* free-standing single layer of 1T-ZrSe₂ with one adsorbed chlorine atom: r2SCAN+rVV10 (remark: depends on the cell's size; one charge is never the lowest in HSE06 (negative U); such values missed their lab check) transition level above valence band (+1/0) 0.06 eV, transition level below conduction band (+1/0) 0.78 eV, transition level relative to the vacuum level (+1/0) -5.93 eV